First-principles data

Crystal & System & Theory & Closest hydrogen–silicon distance, charge state -2 [Å] & Δr(H) from the lattice site, q = -2 [Å] \\
\hline
Si-I & H$_\text{Si}$ defect & DD-RSH-CAM & 1.50 & 1.08 \\